DFT results

HISS predicts that intermetallic PdCu8 (I4/mmm) has a density of states within about 0.2 eV of the Fermi energy of 0.201 states/eV per atom.
r2SCAN predicts that a (10-10) slab of hafnium zinc carbide (Hf2ZnC) (P6_3/mmc) (14.0-Å-thick slab) has a density of states within about 0.2 eV of the Fermi energy of 0.568 states/eV per atom.
HSE06 predicts that a (110) film of Ti3TaNb (about 10 Å thick (on the ordered crystal's own axes)) has a density of states within about 0.2 eV of the Fermi energy of 1.052 states/eV per atom.
PBEsol predicts that a NaCl-type InSe(001) slab (11.6-Å-thick slab) has a density of states within about 0.2 eV of the Fermi energy of 0.400 states/eV per atom.
PBEsol+SOC gives intermetallic BaNi3 (R-3m) a density of states within about 0.2 eV of the Fermi energy of 1.067 states/eV per atom.
PBEsol gives an intermetallic Sc2CuGa3(11-20) slab (P3m1) (8.4-Å-thick slab) a density of states within about 0.2 eV of the Fermi energy of 0.733 states/eV per atom.
r²SCAN+SOC gives an intermetallic Ag3Al(11-20) slab (P-6m2) (8.7-Å-thick slab) a density of states within about 0.2 eV of the Fermi energy of 0.302 states/eV per atom.
WC gives an intermetallic Ir8Pt(101) slab (I4/mmm) (13.9-Å-thick slab) a density of states within about 0.2 eV of the Fermi energy of 1.181 states/eV per atom.